DFT results

Compound; System; Method; Remark; Result
O-deficient, Sc-doped monoclinic HfO2 (P21/c), 6.25% of cation sites holding Sc and 1.56% of O sites empty for charge neutrality; clamped to the polar phase's (001) plane at -1% biaxial strain, in its own lowest orientation, one quasi-random Hf30Sc2O63 cell; HSE06 on r2SCAN+rVV10 geometries; not checked against measurements; theoretical energy gap (counting any defect levels) 5.3 eV
antipolar o-HfO2 (Pbca) with 3.12% Ba cation substitution compensated by 1.56% vacancies on the O sublattice; clamped to the polar phase's (111) plane at 0% biaxial strain, in its own lowest orientation, one quasi-random Hf31BaO63 cell; LDA; not checked against measurements; theoretical energy gap (counting any defect levels) 4.1 eV
t-phase HfO2 (space group P42/nmc) with 6.25 cation% Ca and 6.25 cation% Mo; stress-free, one quasi-random Hf28Ca2Mo2O64 cell; r²SCAN; "not checked against measurements; the tetragonal cell is distorted, and is tetragonal only on average"; theoretical energy gap (counting any defect levels) 2.5 eV
layered hexagonal (held flat) Al0.75Sc0.25N with Y on 16.7% of the cation sites; clamped to the wurtzite phase's (0001) plane at +3% biaxial strain, one quasi-random Al28Sc12Y8N48 cell; r²SCAN; the same calculation in HSE06 missed its lab check; theoretical energy gap (counting any defect levels) 1.7 eV
a (110) superlattice of rock-salt MgO and CaO; 3 and 1 cation planes in turn, stress-free, space group Pmmm; HSE06 on r2SCAN+rVV10 geometries; not checked against measurements; theoretical energy gap 5.8 eV
rutile TiO2 with 2 Ga for Ti and 1 O vacancy in 8 formula units; lowest arrangement found, (110) film clamped to the lattice of MoO2, space group P1; HSE06 on r2SCAN+rVV10 geometries; "not checked against measurements; for one orientation of the dopants"; theoretical energy gap 3.9 eV
t-phase HfO2 (space group P42/nmc) with 3.12 cation% Al and 3.12 cation% V; stress-free, one quasi-random Hf30AlVO64 cell; PBEsol; "not checked against measurements; the tetragonal cell is distorted, and is tetragonal only on average"; theoretical energy gap (counting any defect levels) 2.2 eV
tetragonal (P42/nmc) HfO2 with Zr on 50% of the cation sites, with the dopants filling adjacent cation planes in turn, normal to the polar phase's c axis; stress-free, Hf16Zr16O64 cell; HSE06; -; theoretical energy gap (counting any defect levels) 6.0 eV
antiparallel bilayer PtS2 with AbC AcB stacking; at -2% biaxial strain, sites lettered from the bottom, anions in capitals; LDA; not checked against measurements; theoretical energy gap 1.0 eV
monoclinic HfO2 (P21/c) alloyed with Al and Ta at 12.5% and 12.5% of the metal sites, respectively; stress-free, one quasi-random Hf24Al4Ta4O64 cell; HSE06 on r2SCAN+rVV10 geometries; not checked against measurements; theoretical energy gap (counting any defect levels) 5.0 eV
Hf-doped wurtzite Al0.75Sc0.25N with Hf on 12.5% of cation sites and charge-compensating vacancies on 4.17% of cation sites; stress-free, one quasi-random Al28Sc12Hf6N48 cell; LDA; the same calculation in HSE06 missed its lab check; theoretical energy gap (counting any defect levels) 2.5 eV
wurtzite-structure Al0.67Sc0.33N with 16.7% of its cation sites occupied by B; stress-free, one quasi-random Al24Sc16B8N48 cell; LDA; the same calculation in HSE06 missed its lab check; theoretical energy gap (counting any defect levels) 2.2 eV
wurtzite-structure AlN with 33.3% of its cation sites occupied by Gd; stress-free, one quasi-random Al32Gd16N48 cell; PBEsol; "the same calculation in HSE06 missed its lab check; 4f levels left out"; theoretical energy gap (counting any defect levels) 2.5 eV
tetragonal (P42/nmc) ZrO2 with Mg on 3.12% of the cation sites and compensating vacancies on 1.56% of the O sites; clamped to the polar phase's (111) plane at +3% biaxial strain, in its own lowest orientation, one quasi-random Zr31MgO63 cell; HSE06 on r2SCAN+rVV10 geometries; "not checked against measurements; the tetragonal cell is distorted, and is tetragonal only on average"; theoretical energy gap (counting any defect levels) 5.4 eV
polar Pca2₁ Hf0.5Zr0.5O2 containing Zn on 3.12% of cation sites together with compensating O-site vacancies on 1.56% of O sites; (001) film at -2% biaxial strain, one quasi-random Zr16Hf15ZnO63 cell; HSE06 on r2SCAN+rVV10 geometries; not checked against measurements; theoretical energy gap (counting any defect levels) 5.2 eV
Hf0.5Zr0.5O2 (Pbcn, SG 60) with cobalt at 3.12% of cation sites, charge neutrality being kept by oxygen vacancies at 1.56% of oxygen sites; stress-free, one quasi-random Zr16Hf15CoO63 cell; HSE06 on r2SCAN+rVV10 geometries; not checked against measurements; theoretical energy gap (counting any defect levels) 3.7 eV
Hf-doped BaTiO3 perovskite (1 Hf replacing Ti per 8 f.u.); stress-free, space group R3m; LDA; not checked against measurements; theoretical energy gap 2.3 eV
180° domain wall on (010) in polar orthorhombic (Pca21) Hf0.5Zr0.5O2; with the tetragonal pattern reversed and the polar layers in register, which is locally Pbca, cations ordered in planes that alternate along c, at -3% biaxial strain across the polar axis; r2SCAN+rVV10; not checked against measurements; "theoretical energy gap (of a single domain, on the supercell's k-mesh) 4.5 eV; theoretical energy gap (with the walls, on the supercell's k-mesh) 4.5 eV; valence band maximum relative to that of a single domain -0.01 eV; conduction band edge energy referenced to the single-domain conduction band edge -0.03 eV"
polar Pca2₁ HfO2 containing Mg on 3.12% of cation sites together with compensating O-site vacancies on 1.56% of O sites; (111) film at +3% biaxial strain, one quasi-random Hf31MgO63 cell, uniform polarization reversal with oxygen crossing the cation planes, through Pbcm; HSE06 on r2SCAN+rVV10 geometries; -; theoretical energy gap (at the transition state) 5.1 eV
Ga,Nb-codoped polar orthorhombic HfO2 (Pca2₁) with 12.5% Ga and 12.5% Nb on the cation sites; stress-free, one quasi-random Hf24Ga4Nb4O64 cell, uniform polarization reversal with oxygen crossing the cation planes, through Pbcm; HSE06 on r2SCAN+rVV10 geometries; -; theoretical energy gap (at the transition state) 4.5 eV
wz-ZnO; (0001) film at -2% biaxial strain, lowest unconstrained path found for polarization reversal in 48 formula units; HSE06 on r2SCAN+rVV10 geometries; -; theoretical energy gap (at the transition state) 2.5 eV
polar Pca2₁ Hf0.5Zr0.5O2 containing Nd on 12.5% of cation sites together with compensating O-site vacancies on 3.12% of O sites; stress-free, one quasi-random Hf14Zr14Nd4O62 cell; HSE06; "not checked against measurements; 4f levels left out"; theoretical energy gap (counting any defect levels) 5.3 eV
wurtzite Al0.75Sc0.25N with La on 8.33% of the cation sites; (0001) film at +1% biaxial strain, one quasi-random Al32Sc12La4N48 cell; r2SCAN+rVV10; the same calculation in HSE06 missed its lab check; theoretical energy gap (counting any defect levels) 2.9 eV
Nd-doped rutile TiO2 with 1 Nd replacing Ti and 1 interstitial H per 8 formula units; lowest arrangement found, stress-free, space group P1; r2SCAN+rVV10; "not checked against measurements; the rutile cell is partly reconstructed; 4f levels left out"; theoretical energy gap 2.8 eV